DFT results

1. Sn$_{2}$Ir [No. 225], biaxially strained by -0.75% in the (110) plane: PET-MAD-S 1.6 (machine-learned potential) E$_{strain}$ 1.104 meV per atom, direction-averaged in-plane stress σ$_{ip}$ (positive for tension) -1.116 GPa
2. NiCo$_{4}$ [No. 71], biaxially strained by +1.6% in the (100) plane: PET-OMat-S (machine-learned potential) E$_{strain}$ 6.577 meV per atom, direction-averaged in-plane stress σ$_{ip}$ (positive for tension) 5.975 GPa
3. Mn$_{5}$Si$_{3}$ [No. 193], biaxially strained by +0.5% in the (0001) plane: PBEsol E$_{strain}$ 0.658 meV per atom, direction-averaged in-plane stress σ$_{ip}$ (positive for tension) 2.676 GPa
4. Ru$_{2}$V$_{3}$ [No. 123], +2% biaxial (110) strain at constant perpendicular cell length: SevenNet-0 (machine-learned potential) E$_{strain}$ 16.79 meV per atom, direction-averaged in-plane stress σ$_{ip}$ (positive for tension) 9.228 GPa